Formula; Space group; System; Theory; Remark; Q_eff (E_f + Em) for diffusion via Ru vacancies, ∥ a, 300 °C [eV]; Q_eff (E_f + Em) for diffusion via Si vacancies, ∥ a, 300 °C [eV]
Ru2Si; Pnma, No. 62; Ru excess of 0.2 at.%; RPBE + dilute-defect thermodynamics; the same calculation in r2SCAN missed its lab check on diffusion in compounds; 3.38; 4.04